Calculated properties

Crystal, Symmetry, Theory, Result
TlNbO4, "P2/c, No. 13", r2SCAN shifted to the HSE06 gap, refractive index at long wavelengths 2.31; electronic permittivity 5.33; refractive index at 589 nm 2.41; birefringence at long wavelengths 0.143; birefringence at 589 nm 0.171; Abbe number 17
ScHfWO6, "P4_2nm, No. 102", r2SCAN+U shifted to the HSE06 gap, refractive index at long wavelengths 2.25; electronic permittivity 5.06; refractive index at 589 nm 2.38; birefringence at long wavelengths 0.047; birefringence at 589 nm 0.076; onset of direct absorption at 1 per μm 2.14 eV